DFT results

Task: estimate the DFT (PBEsol) result for SrYZn2Ga2 (P-3m1).
Answer: elastic constant C33 75.90 GPa, elastic constant C44 32.81 GPa, Poisson's ratio (Hill average) 0.206, longitudinal speed of sound in a polycrystal 4.451 km/s, transverse speed of sound in a polycrystal 2.708 km/s and elastic Debye temperature 319.5 K